Simulation summary

When the oxygen vacancy with an added fluorine atom near the interface of monoclinic HfO₂(001) deposited on amorphous SiO₂ (0.6 Å deep in a-SiO₂, measured from interface 1) is calculated with HISS (remark: one site in one model; shallow levels aren't counted; includes a wider rearrangement of the stack; its depth differs with its charge), the stable charge with the Fermi level at the VBM of monoclinic HfO2 is 1 e and the stable charge with the Fermi level at the CBM of monoclinic HfO2 is -1 e.